Computed values

hexagonal K₃B₂Ta₃O₁₂ (P-62m, #189), substitutional Si impurity at the B site, 1 in 4 by LDA+U (remark: doubtful) -> net spin moment of the cell 0.014 μB, largest spin moment on one atom 0.002 μB
beta-HfNI, 2D sheet, 2 layers by PBE+D3(BJ) -> hole mass (harmonic mean over directions) 0.450 m_e